{"compound": "NbMoS3Se", "space_group": "P3m1, trigonal", "system": "uniaxial strain ε = -0.75% along [11-20]", "method": "rev-vdW-DF2", "density of states within about 0.2 eV of the Fermi level [states/eV per atom]": 0.499, "energy relative to the unstrained cell [meV/atom]": 0.555, "uniaxial stress, positive in tension [GPa]": -1.273}
{"compound": "InTaO4 (indium tantalate)", "space_group": "Cmmm, orthorhombic", "experiment": "InTaO4 (wolframite, P2/c): bulk modulus 179 GPa", "method": "DFT-PBEsol", "bulk modulus [GPa]": 190}